* Ge3Te2Se in P-3m1, no. 164: r2SCAN with spin-orbit coupling E_inv (r2SCAN, negative for inverted bands) 0.03 eV
* BaSnGeSbAs in P42, no. 77: HSE formation energy from the elements -0.51 eV atom⁻¹